| Crystal | Method | Remark | Si-I bond length in the transition state (breaking bond) [Å] | ν‡ (magnitude of the imaginary frequency, fixed slab) [cm^-1] | net QTAIM charge on the adsorbate in the transition state [e] | ZPE difference between transition state and initial state [eV] |
|---|---|---|---|---|---|---|
| I atom transfer from adsorbed SiI<sub>3</sub> to the Si-terminated Mo<sub>5</sub>Si<sub>3</sub>(110) surface, leaving SiI<sub>2</sub>* | rev-vdW-DF2 | the barrier may be too low, as DFT didn't follow the whole path; the saddle is mainly another motion than the bond's breaking | 2.98 | 95 | -0.55 | -0.01 |